Calculated properties

At the r2SCAN with half a core hole level, an O atom (neighbours In at 2.14 Å (which has 6 O), In at 2.18 Å (5 O), In at 2.18 Å (6 O), In at 2.21 Å (5 O)) in a-InGaZnO (In:Ga:Zn = 3:1:1) (defect-free, melt-quenched sample 1, broadened by 1 eV, energy scale aligned to the experimental peak of ZnO) (remark: not checked against measurements; a learned potential made the glass) shows a cross section at the 1st of 2 maxima in the O K-edge NEXAFS spectrum of 1.11 Mb and an absolute height of the 2nd of 2 peaks in the oxygen K-edge absorption spectrum of 0.88 Mb. According to transition-state theory on HSE06-D3(BJ)//r2SCAN+rVV10, HfCl4 adsorbed on a full inhibitor layer of butylphosphonic acid (bound by BuPO3H2 + OH* → PC4H10O3* + H2O; 4.5 per nm²), less one molecule per cell, on hydroxylated m-ZrO2(-111) surface (4.5 bridging OH/nm²) (10 Pa gas pressure, 1.33 nm² cell) (remark: not checked against measurements; a better pose may have been missed; the reference layer relaxed to a lower form; with estimated vibrations) has a log10 θ_mol,eq (fractional, non-reactive) at 250 °C of -7.2.